DFT results

The (1 1 1) face of Ba2MgH6 (Fm-3m) (18.4 Å thick film) was studied in GGA-PBEsol, where its surface energy per unit area equals 0.32 J/m2.
The (1 0 0) face of W5Mo7 (C2/m) (13.3 Å thick film) was studied in MACE-MPA-0 (machine-learned potential), where its surface energy per unit area equals 3.00 J/m2.
The (100) surface of Be2Zn3SSe4 (I-4m2) (7.6 Å film) was studied in HISS (remark: doubtful: it includes the strain energy of another functional's geometry), where its surface energy per unit area equals 0.41 J/m2.
Within PET-OMat-S (machine-learned potential), the (1 1 0) face of Mg2ScPd (F-43m) (9.4 Å thick film) is found to have a surface energy per unit area of 0.80 J/m2.
The (1 1 0) face of YWC2 (Pnma) (7.2 Å thick film) was studied in PET-OMat-S (machine-learned potential), where its surface energy per unit area equals 2.21 J/m2.
The (1 0 0) face of Sc2S2Se (Immm) (3.7 Å thick film) was studied in rev-vdW-DF2 (remark: doubtful: it includes the strain energy of another functional's geometry), where its surface energy per unit area equals 0.84 J/m2.
Within GGA-PBEsol, the (100) surface of YRuSn3 (I4mm) (9.3 Å film) (remark: doubtful: the cells may differ in a second way, such as a distortion that only some of them made, so their differences needn't come from the stated change) is found to have a surface energy per unit area of 0.79 J/m2.
Within HSE, the (1 0 0) face of SrMnRhGe2 (I-4m2) (6.2 Å thick film) (remark: doubtful: it includes the strain energy of another functional's geometry) is found to have a surface energy per unit area of 1.11 J/m2.